Simulation summary

* MgB2TiO6 in R-3, In substituting for Mg, 1 in 4: PET-OMat-S (machine-learned potential) substitutional energy 3.05 eV
* W₂TiVS₅Te₃ in Cm: DFT-LDA (remark: doubtful: it includes the strain energy of another functional's geometry) W₂V₂S₅Te₃–W₂Ti₂S₅Te₃ mixing energy (Cm endmembers as reference) 4.217 meV per atom